{"compound": "MgScPtRh", "space_group": "F-43m", "method": "HISS", "Poisson's ratio (Hill average)": 0.348}
{"compound": "Au1 Co7", "space_group": "Fm3̄m", "method": "DFT (PBEsol)", "net moment [μB per atom]": 1.43}